Calculated properties

silicon (100) surface in the 2×1 reconstruction with one hydrogen atom bonded to each dimer atom, Cl atom (in Cl2HSi; bonded to Si; one of 2 alike) of the adsorbed product of the step Si-H* + SiHCl3 → Si-SiHCl2* + HCl, areal coverage of 0.85 per square nanometer
functional: r2SCAN+rVV10
remark: the product may have lower forms
chlorine–silicon bond length: 2.06 Å
height above the topmost non-hydrogen atom of the adsorbate-free surface: 3.2 Å